Calculations on bismuth gallium oxide (BiGaO₃) (R3̄c) with r2SCAN yield a volume per atom of 11.7 Å^3/atom.
Calculations on Co5GaC2 (Immm) (+1% biaxial strain in the (001) plane, other dimensions held) with HSE06 yield a net magnetization of 0.23 Bohr magnetons per atom.
Calculations on Cd4S3Se (Pc) with MS1 (remark: doubtful: it includes the strain energy of another functional's geometry) yield an E_form of -0.63 eV atom⁻¹.
Calculations on lanthanum lutetium vanadium oxide (LaLuV₂O₈) (I4̄m2) (under biaxial strain of -2.4% in the (100) plane, other dimensions fixed) with PBEsol yield an energy relative to the unstrained structure of 19.49 meV atom⁻¹ and an average in-plane stress (tensile positive) of -9.570 GPa.
With PET-OMat-S (machine-learned potential), we obtain for intermetallic Mn₃Co₄ (I4mm) a bulk modulus of 124 GPa.
Calculations on Mg₂N₂S (C2/m) with PET-OMat-S (machine-learned potential) yield a bulk modulus of 85 GPa.
With HSE06, we obtain for barium calcium nickel silicide (BaCaNi₂Si₂) (P4mm) (remark: doubtful: it includes the strain energy of another functional's geometry) an E_form of -0.49 eV atom⁻¹.
With rMS-RPBEl, we obtain for rhombohedral Lu₆MoO₁₂ (remark: doubtful: it includes the strain energy of another functional's geometry) an E_form of -3.06 eV atom⁻¹.
Calculations on CaCdPH (P63mc) with WC yield an average electron effective mass of 0.43 m_e.
With r2SCAN, we obtain for TeSe (P1) (remark: doubtful: it relaxed to a cell whose proportions differ from the given one's by over 8%) a Debye temperature Θ_D from the average sound velocity of 139.9 K.
With r2SCAN, we obtain for intermetallic Ag₂In₅ (C2/m) an E_form of 0.02 eV atom⁻¹.
With r2SCAN, we obtain for barium antimonide (BaSb) (C2/m) a minimum nearest-neighbour distance for Ba of 3.510 angstrom.